amorphous Ga-Zn oxide (Ga:Zn = 5:1), O atom (bonded to 2 Ga at 1.75 to 1.78 Å), defect-free, quenched sample 5 by HSE06 on r2SCAN geometries (remark: such values missed their lab check; a learned potential made the glass) -> ¹⁷O quadrupolar coupling constant C_Q 5.31 MHz
amorphous Ga2O3, Ga atom (bonded to 4 O; 2.39 Å from the defect) at interstitial H (charge +1; as a hydroxyl; nearest metals Ga at 2.4 Å, Ga at 2.5 Å, Ga at 2.5 Å, Ga at 2.6 Å and Ga at 3.0 Å) by DFT (r2SCAN) (remark: such values missed their lab check; a learned potential made the glass) -> C_Q (e²qQ/h) of ⁷¹Ga 22.8 MHz, quadrupolar asymmetry 0.78
amorphous In-Ga-O with In:Ga = 1:1, O atom (bonded to 1 In and 2 Ga; 3.43 Å from the defect) at an O vacancy (charge +2; the missing O was bonded to 1 In and 2 Ga; nearest metals Ga at 1.7 Å, Ga at 1.8 Å, In at 2.1 Å, Ga at 2.9 Å and Ga at 3.2 Å) by DFT (r2SCAN) (remark: such values missed their lab check; a learned potential made the glass; includes a lasting rearrangement of the glass) -> ¹⁷O quadrupolar coupling constant C_Q 5.96 MHz, quadrupolar asymmetry 0.39
amorphous In-Ga-Zn oxide (In:Ga:Zn = 5:1:3), Zn atom (neighbours O at 1.87, 1.87 and 1.98 Å; nearest metal In at 3.12 Å; 2.34 Å from the defect) at an O vacancy (charge +2; the missing O was bonded to 1 In and 3 Zn; nearest metals Zn at 2.2 Å, In at 2.2 Å, Zn at 2.3 Å, Zn at 2.3 Å and In at 2.8 Å) by DFT (r2SCAN) (remark: such values missed their lab check; a learned potential made the glass) -> ⁶⁷Zn quadrupole coupling C_Q (eQV_zz/h) 49.3 MHz, quadrupolar asymmetry 0.56
4H-silicon carbide, oxygen dopant on a carbon site paired with a carbon-on-silicon antisite, 4H polytype, charge +1, Cs symmetry, local vibrational mode: the 3rd highest of 3, mostly of atoms other than the defect's C and O, in a phonon gap by PBEsol at r2SCAN's lattice (remark: its lab check passed, but had no case like this) -> harmonic wavenumber ν̃ 688 cm⁻¹
amorphous Ga-Zn-O with Ga:Zn = 1:5, Zn atom (bonded to 4 O; 3.00 Å from the defect) at an O vacancy (charge 0; the missing O was bonded to 2 Ga and 1 Zn; nearest metals Ga at 1.6 Å, Ga at 1.8 Å, Zn at 2.5 Å, Zn at 3.0 Å and Zn at 3.4 Å) by LAK on r2SCAN geometries (remark: such values missed their lab check; a learned potential made the glass) -> ⁶⁷Zn quadrupole coupling C_Q (eQV_zz/h) -6.6 MHz
Si(110), with one H on each top Si atom, then modified (H replaced by F: 2.4 per nm²), recoil ejection of F from the surface, kick along the outward normal to the F atom, which has 1 F-Si bond to the surface and is outermost, 1.25 nm² cell at 0 K, one trajectory after a recoil of 7.028 eV by r2SCAN molecular dynamics -> normal translational energy E_n of F at time 6.6 fs 5.66 eV, normal translational energy E_n of F at time 14.26 fs 3.87 eV, normal translational energy E_n of F at time 23.14 fs 2.54 eV, normal translational energy E_n of F at time 33.64 fs 1.67 eV, normal translational energy E_n of F at time 47.14 fs 1.13 eV, normal translational energy E_n of F at time 62.14 fs 0.87 eV
CuAl2 in I4/mcm, V on Cu's site by RPBE on r2SCAN geometries -> μ(V) 1.17 μB
H-covered 2×2 AlN(0001) with adsorbed N adatoms, reaction CH3(g) + H* → CH4(g) (abstraction by a radical) at a surface N adatom, in-plane supercell area 1.00 nm² by r2SCAN+rVV10 (remark: this method missed its lab check on barriers; a higher saddle may lie on the way; the barrier may be largely the molecule's release from another site) -> E_TS relative to separated reactants 0.48 eV, reverse activation energy from the adsorbed products 0.16 eV
Hf0.5Zr0.5O2:Be (Pca2₁, 3.12% cation-site substitution, 1.56% of O sites vacant for charge balance), ε = 0% (biaxial), (001) film, Zr16Hf15BeO63 SQS supercell, uniform P reversal, oxygen moving across the cation planes via a Pbcm structure by HSE06 on r2SCAN+rVV10 geometries (remark: not checked against measurements) -> switching barrier E_b 174.8 meV per formula unit
anatase (titania), nickel dopant on a titanium site, spin state with total moment 1 μB for defect charge +1 and 0 μB for defect charge 0 by HISS (remark: the same atoms are lower as another defect; a lower electronic state was found; such values missed their lab check) -> emission bandwidth at 0 K for electron capture by a center of charge +1 0.58 eV
NH2/monoclinic ZrO2(001) adsorption system, bare surface, not dissociated, surface concentration 0.93E14 cm-2 by RPBE-D3//r2SCAN+rVV10 (remark: not checked against measurements; the surface is metastable, as it has a lower form) -> adsorption energy, negative when adsorption is favourable -1.41 eV
gaseous BCl2(AsH3), name: (arsine)dichloroboron by binary-encounter-Bethe (BEB) theory on G0W0 levels//ωB97X-D3(BJ) (remark: not checked against measurements) -> total cross section for ionization by electron impact at 50 eV 14.6 Å², total cross section for ionization by electron impact at 70 eV 14.8 Å², total cross section for ionization by electron impact at 100 eV 13.9 Å², total cross section for ionization by electron impact at 200 eV 10.4 Å², total cross section for ionization by electron impact at 500 eV 5.81 Å², total cross section for ionization by electron impact at 1000 eV 3.45 Å²
MoSSe bilayer on the AbA BcB-to-AbA CaC sliding path, upper layer Se-Mo-S and lower layer S-Mo-Se (bottom to top), compressive normal stress of 2 GPa across the layers, letters run bottom to top, capital letters denote anions by rev-vdW-DF2 (remark: not checked against measurements) -> lattice constant a (taken from the isolated layer and kept fixed) 3.228 angstrom, change in the electrostatic potential discontinuity, top-side minus bottom-side vacuum 124.6 mV, switchable vertical polarization in 2D (half the absolute difference in areal dipole density between the two states) 0.552 pC/m, 2D elastic stiffness constant C11 of the monolayer 126.2 N/m, 2D elastic stiffness constant C12 of the monolayer 28.2 N/m
Al(CH3)F(a) → AlF(a) + CH3(a) on the rhodium (100) surface by harmonic transition-state theory on r2SCAN+rVV10//rev-vdW-DF2 (remark: the same calculation in rev-vdW-DF2 missed its lab check on barriers; no saddle was found on the path) -> log10 of the forward rate coefficient in s⁻¹ at 200 °C 12.9, log10 of the forward rate coefficient in s⁻¹ at 300 °C 13.0, log10 of the forward rate coefficient in s⁻¹ at 400 °C 13.1, log10(k_rev/s⁻¹) at 300 °C, per site at unit coverages 8.3
clean (110) face of InAs, neutral Al atom on In's site, in-plane supercell area 1.57 nm² by r2SCAN+rVV10 (remark: this method missed its lab check) -> surface segregation energy from the 6th atomic layer, negative if favorable 0.28 eV, E_seg (layer 6 → layer 2), negative if favorable -0.01 eV, total-energy difference E_3rd layer − E_6th layer 0.00 eV, ΔE_seg (L6 → L4), <0 favourable 0.00 eV
bare RuAl(110), ordered monolayer of the alkyne C6H10 (R-C≡CH → RCC* + ½ H2, R = butyl), 5.32 molecules per nm², 2 per cell by BEEF-vdW on rev-vdW-DF2 geometries (remark: not checked against measurements; r2SCAN+rVV10's magnetism here may be an artefact) -> ΔE_rxn per molecule (vs uncoated surface + gas, negative if favourable) -1.85 eV, bare-substrate work function 4.91 eV
atomic F adsorbed on Ru/Si-terminated CsCl-type RuSi(110) precovered with 12.3 F per nm², slab cell with a surface area of 0.97 nm² by r2SCAN+rVV10//rev-vdW-DF2 (remark: the same calculation in rev-vdW-DF2 missed its lab check on clean surfaces; the surface itself rearranges; the layer rearranges into a lower form than its reference; the layer has a lower arrangement that the search missed; may include a further rebuilding of the surface) -> surface binding energy of the adsorbate, E_b (negative if bound) -4.11 eV
low-cristobalite SiO2(101) (single-silanol coverage: 4.9 nm⁻²), band of the Si-O stretch of O bonded to Hf and Si (mixed with the Hf-O stretch of O bonded to Hf and Si; one mode per cell) at the reacting site after the step Hf-O-H* + TiCl4 → Hf-O-TiCl3* + HCl (earlier: HfCl4 binds at O-H and loses Cl as HCl, then H2O replaces the grafted group's Cl with OH, releasing HCl (three times)), 1.6 nm² per periodic cell by DFT-PBEsol (remark: such values missed their lab check in r2SCAN+rVV10; the product may have lower forms) -> band position (harmonic approximation) 1011 cm⁻¹
Mo_Al substitution at the Σ5 (310)[001] STGB in Cu3Au-type Al3Sc, solute coverage 0.95 atoms/nm² by PBEsol + Landauer transport (remark: the same calculation in r2SCAN missed its lab check on pure metals' clean boundaries; may not be converged) -> change in specific resistance relative to the clean grain boundary 0.12 fΩ m², specific resistance (resistance × area) 1.88 fΩ m², average electron reflection coefficient 52.2 %, Landauer conductance per unit cross-sectional area 0.2780 ×10¹⁵ S/m²
amorphous ZrO2 on amorphous Al2O3, O atom (bonded to 4 Zr at 2.08 to 2.40 Å; 2.6 Å from the defect's centre; 6.0 Å into the amorphous ZrO2 from the interface) at an O vacancy (charge +2; 5.7 Å into the amorphous ZrO2 from the interface) in a stack by r2SCAN ΔSCF on HSE06 geometries (remark: atoms' shifts narrowly missed their lab check; one small model of the interface; includes a wider rearrangement of the stack) -> O 1s XPS peak shift toward higher binding energy from the average position inside the amorphous ZrO2 before the defect is introduced 0.29 eV
antipolar o-ZrO2 (Pbca) with 3.12% Zn cation substitution compensated by 1.56% vacancies on the O sublattice, epitaxial constraint: polar phase (111), biaxial strain -2%, orientation of lowest energy for this phase, 1 SQS, Zr31ZnO63 by r2SCAN+rVV10 (remark: not checked against measurements) -> calculated energy gap (counting any defect levels) 4.0 eV
adsorbate-free Mo(110), reaction Cu(acac)2 → Cu(acac)* + acac* (dissociative adsorption), in-plane supercell area 1.12 nm² by r2SCAN+rVV10 (remark: this method missed its lab check on barriers; a higher saddle may lie on the way; a lower path may exist; crowded by its periodic images; the saddle covers only a later part of the step; the saddle covers only part of the step; the saddle may be that of another motion) -> reverse barrier 0.60 eV
adsorbate-free wurtzite-structure ZnO(10-10), ordered monolayer of the carboxylic acid C3H6O2 (R-COOH → RCOO* + H*, R = ethyl, H* on a surface anion), 3-molecule cell, 4.47 molecules/nm² by rev-vdW-DF2 (remark: not checked against measurements) -> ΔE_rxn per molecule (vs uncoated surface + gas, negative if favourable) -2.08 eV, SAM formation energy per area vs the unfunctionalized surface and gas-phase precursor (favorable when negative) -9.3 eV/nm²
a-Al2O3-coated a-InGaZn4O7, O atom (bonded to 3 Al at 1.77 to 1.92 Å; 5.0 Å into the amorphous Al2O3 from the interface) in a stack by HSE06 ΔSCF (remark: atoms' shifts narrowly missed their lab check; one small model of the interface) -> O 1s BE shift (reference: mean peak position inside the amorphous Al2O3 film) -0.36 eV
m-hafnium dioxide, sulfur dopant on an oxygen site paired with a carbon dopant on an oxygen site, ground-state configuration in each charge state by hybrid DFT (HSE06) (remark: not checked against measurements) -> ΔE^f (q = 0, hydrostatic, ΔV/V_0 = -1.5%) 124 meV, ΔE^f (q = 0, hydrostatic, ΔV/V_0 = +1.5%) -147 meV, E_form(ε_biax = -2%) − E_form(ε_biax = 0), (001) plane, q = 0 489 meV, E_form(ε_biax = +2%) − E_form(ε_biax = 0), (001) plane, q = 0 -449 meV, change in defect formation energy at -1% strain under uniaxial stress along [100], charge state 0 16 meV, change in defect formation energy at +1% strain under uniaxial stress along [100], charge state 0 -21 meV
ferroelectric Pca2_1 ZrO2(001) film sandwiched between Ir(110) electrodes under short-circuit conditions, 8 cation planes thick, fcc Ir strained to fit the film, abrupt single-domain model, polarization counted from cubic fluorite, polarized from bottom to top, with one O moved from the film's outermost layer into the electrode at the bottom interface, one per 80 Å², neutral cell by PBEsol on r2SCAN+rVV10 geometries (remark: the same calculation in r2SCAN+rVV10 missed its lab check) -> O transfer energy from the film into the electrode 4.42 eV
ordered ZnSe0.25S0.75 in P-43m, antimony dopant on a sulfur site, alloy with ordered site occupancies by r2SCAN with HSE06 band edges (remark: a charge may not be stable; may be too deep; the host's gap may be too narrow; this method missed its lab check) -> (2+/+) level relative to the valence band maximum 0.14 eV, (2+/+) level's depth below the conduction band minimum 2.89 eV
hexagonal lanthanum(III) oxide, strontium dopant on a lanthanum site paired with a silicon dopant on a lanthanum site, charge state -2 by DFT (r2SCAN) (remark: such values missed their lab check) -> initial-state chemical shift of the oxygen 1s binding energy for one atom 1.2 Å from the centre of the defect, referenced to the perfect lattice 0.21 eV, initial-state chemical shift of the oxygen 1s binding energy for one atom 2.5 Å from the centre of the defect, referenced to the perfect lattice -0.63 eV, initial-state O 1s ΔBE referenced to the defect-free host (1 atom, distance to defect center 3.0 Å, algebraic minimum over 2 nonequivalent sites at that distance) -0.19 eV, O 1s BE shift vs. defect-free bulk in the initial-state approximation (single atom 3.0 Å from the defect centre, higher-valued of 2 environments at this distance) 0.52 eV, initial-state chemical shift of the oxygen 1s binding energy for one atom 3.3 Å from the centre of the defect, referenced to the perfect lattice -0.28 eV, initial-state chemical shift of the oxygen 1s binding energy for one atom 3.5 Å from the centre of the defect, referenced to the perfect lattice 0.28 eV
molybdenum phosphide (MoP) in P-6m2, vacancy-mediated cadmium diffusion, substitutional on the P site, paired with a P vacancy, chemical potentials limited by the elemental phases or spontaneous vacancy formation, competing compounds neglected by RPBE on r2SCAN geometries (remark: the same calculation in r2SCAN missed its lab check; diffusion in real samples may be far faster) -> Q with thermal equilibrium vacancies (Mo-rich limit) 3.19 eV, Q with thermal equilibrium vacancies (P-rich limit) 4.45 eV
Ag adatom on Os(0001) by DFT-PBEsol (remark: the same calculation in r2SCAN+rVV10 missed its lab check on metal adatoms) -> adatom binding energy relative to the free atom (negative = bound) -3.064 eV
C on Si's site with added H near the interface of pseudomorphic Si0.75Ge0.25 on Si(001), at a depth of 3.4 Å in the Si from interface 1 by hybrid DFT (HSE06) (remark: one site in one model; not checked against measurements) -> binding energy (positive if bound) relative to interstitial H 6.8 Å into the Si (Fermi level at the VBM of Si0.75Ge0.25) 0.52 eV, binding energy (positive if bound) relative to interstitial H 6.8 Å into the Si (Fermi level at mid-gap of Si0.75Ge0.25) 0.97 eV, binding energy (positive if bound) relative to interstitial H 6.8 Å into the Si (Fermi level at the CBM of Si0.75Ge0.25) 0.75 eV